First-principles data

| Formula | Symmetry | Case | Theory | Result |
|---|---|---|---|---|
| Hf2NbSe3Te3 | P3m1 | +2% biaxial strain in the (0001) plane | r2SCAN+rVV10 | a 3.831 Å; length of lattice vector c 19.43 Å; crystallographic density Dx 7.191 g cm⁻³; average distance from each atom to its closest neighbor 2.753 Å; minimum distance from Se to its nearest neighbors 2.652 Å; longest Se–X distance (X = first-shell neighbor) 2.685 Å |
| CdMgSe2 | Cmc2_1 | - | TPSSh | calculated band gap 1.34 eV |
| Co5Si | Cmmm | spins antiparallel between neighbouring (100) planes | MGGAC | density of states within about 0.4 eV of the Fermi energy 0.953 states/eV per atom; maximum site-projected spin moment 1.418 μB |
| Mg3Pt2In2 | R-3m | - | r2SCAN+rVV10 | density of states within about 0.2 eV of the Fermi energy 0.277 states/eV per atom |